At the r2SCAN level, WGeAs (C2/m, #12) shows an upshift of the highest-wavenumber Raman line at 1% compressive linear strain of 16.7 1/cm.

At the r2SCAN level, HfNiGe (Pnma, #62) shows an upshift of the highest-wavenumber Raman line at 1% compressive linear strain of 15.3 1/cm.

According to r2SCAN, ScCoGe (Pnma, #62) has an upshift of the highest-wavenumber Raman line at 1% compressive linear strain of 15.1 1/cm.

At the r2SCAN level, AgAl5S8 (F-43m, #216) shows an upshift of the highest-wavenumber Raman line at 1% compressive linear strain of 19.1 1/cm.

According to r2SCAN+rVV10, CdInSbTe (R3m, #160) has an upshift of the highest-wavenumber Raman line at 1% compressive linear strain of 7.54 1/cm.

At the r2SCAN+rVV10 level, Ag2HgSnS4 (I-42m) shows an upshift of the highest-wavenumber Raman line at 1% compressive linear strain of 13.3 1/cm.

According to r2SCAN+rVV10, AlGeTe (R-3m, #166) has an upshift of the highest-wavenumber Raman line at 1% compressive linear strain of 6.04 1/cm.